Compound; Symmetry; System; Theory; Remark; Result
La₃CuZn₂CdSi₂; Amm2; constrained to the Sc₃CuZn₂CdSi₂ lattice; PBEsol; -; DOS within ~0.2 eV of EF 0.542 states/eV per atom
POI₃; Pmn2₁; +1% uniaxial strain parallel to [001]; r2SCAN+D3(BJ); -; cell volume per atom 38 Å3/atom
SmZn₂Ge₂; I4/mmm; -; PBEsol; -; "density 7.573 g/cc; average nearest-neighbor distance 2.658 Å; a 4.143 Å; c 10.90 Å; mean distance between the zinc site and the 4 closest atoms 2.539 Å"
ordered Hg₀.₂₅Mg₀.₇₅S₀.₈₇₅Se₀.₁₂₅; P3m1; -; MACE-MPA-0 (machine-learned potential); without LO-TO splitting; highest Γ-point phonon frequency 362 cm-1